Simulation summary

compound & space group & system & method & remark & result \\
\hline
elementary step CH$_{3}$CH(CH$_{3}$)CH$_{3}$* + * → CH$_{3}$CH(CH$_{2}$)CH$_{3}$* + H* on Al$_{3}$Ti(110) with Al termination & - & - & harmonic transition-state theory on RPBE//rev-vdW-DF2 & - & log10 of the site-normalized backward rate constant in s⁻¹ at unit coverages, 300 °C 3.8; common logarithm of the reaction probability per molecule striking the surface from the gas at 300 °C -19.8 \\
Ge-doped Ru(10$\bar{1}$0) (one substitutional dopant, site 0.7 Å below the surface) & - & Ge relaxes off the site & BEEF-vdW on rescaled rev-vdW-DF2 geometries & the same calculation in rev-vdW-DF2 missed its lab check on pure metals & substitution energy E$_{sub}$ (Ge on the Ru site, elemental solid reference states) -1.18 eV; energy change on moving the impurity to this site from an equivalent site 4.6 Å below the surface -1.44 eV \\
gas-phase reaction Mg(OiPr)2 → Mg(OiPr) + OiPr & - & - & PBE0-D3(BJ) & - & Mg-O bond distance to the departing ligand in the reactant complex 1.760 angstrom; total Mayer-Wiberg bond order to the leaving ligand 0.31; relaxed bond force constant k$_{relaxed}$ for the bond that dissociates 341 N/m; sum of Bader atomic charges over the leaving ligand in the reactant -0.88 e; electronic bond dissociation energy without fragment relaxation 384 kJ/mol \\
Si$_{3}$N$_{4}$/Si(001) & - & Si atom (bonded to 4 Si at 2.37 to 2.50 Å; 2.4 Å from the defect's centre; 2.3 Å into the Si from the interface) at a Si vacancy with added 2 H (charge -1; spin moment 1 μB; 4.3 Å into the Si from the interface) in a stack & PBEsol ΔSCF on HSE06 geometries & atoms' shifts narrowly missed their lab check; one small model of the interface; the mean of any spin-split line; the frozen core made Si's shifts 12% too large in test molecules & Si 2p core-level shift relative to the same atom in the defect-free structure -0.29 eV \\
germanium-I & - & P-P pair (P$_{\mathrm{Ge}}$–P$_{\mathrm{Ge}}$), at the measured lattice, charge 0, atom: Ge with 1 P at 2.33 Å and 3 Ge at 2.42 to 2.47 Å, 2.3 Å from the defect & r2SCAN & - & net Bader charge on Ge in the ground state 0.18 e; shift in the QTAIM atomic charge of Ge from its value in the defect-free crystal 0.18 e \\
hydroxylated alpha-Al$_{2}$O$_{3}$ (0001) surface with 15.3 bridging OH groups per square nanometre & - & reaction O-H* + Hf(OtBu)4 → O-Hf(OtBu)3* + tBuOH (first ligand exchange), 1.37 nm² cell & r2SCAN+rVV10 & - & ZPE contribution to the adsorption energy of the precursor state before reaction -0.04 eV; ZPE contribution to the overall reaction energy, with reactants and products both at infinite separation -0.01 eV \\
the gas-phase ion-pair formation e⁻ + CF2Cl → CF2⁺ + Cl⁻ + e⁻ & - & - & PBE0-D3(BJ)//ωB97X-D3(BJ) & not checked against measurements & E$_{th}$ (thermochemical, 0 K) 10.00 eV \\
rhombohedral LaAlO3 & R-3c & Si on Al's site, charge +1, atom: O with 1 Si at 1.81 Å, 1 Al at 2.00 Å and 4 La at 2.54 to 2.86 Å, 1.8 Å from the defect & PBEsol ΔSCF on r2SCAN geometries & such values missed their lab check & O 1s core-level binding energy shift from the defect-free crystal 0.46 eV \\